* BiVO4 (Pnc2): r2SCAN meta-GGA shear modulus 25 GPa, Young's modulus 66 GPa
* rhombohedral LaNiO (R-3m): r2SCAN meta-GGA shear modulus 37 GPa, Young's modulus 100 GPa
* tetragonal RbPrSe4 (I4/mcm): r2SCAN+rVV10 shear modulus 21 GPa, Young's modulus 53 GPa
* InSnBi (P63/mmc): r2SCAN+rVV10 shear modulus 8 GPa, Young's modulus 23 GPa
* monoclinic AlTiO3 (C2): r2SCAN+U shear modulus 105 GPa, Young's modulus 272 GPa
* trigonal Ge2SbAsSe2 (P3m1): r2SCAN meta-GGA shear modulus 17 GPa, Young's modulus 42 GPa
* monoclinic La3BiO3 (C2/c): r2SCAN meta-GGA shear modulus 28 GPa, Young's modulus 72 GPa
* rhombohedral BaW6Br11Cl3 (R3): r2SCAN meta-GGA shear modulus 5 GPa, Young's modulus 13 GPa